DFT results

With r2SCAN+rVV10, we obtain for C14H13NOS in P21 an electrons per atom (filled shells, N 2p) of 3.5, a band centre from the valence band top (filled shells, N 2p) of -3.08 eV, an electrons per atom (filled shells, S 3p) of 3.7 and a band centre from the valence band top (filled shells, S 3p) of -3.05 eV.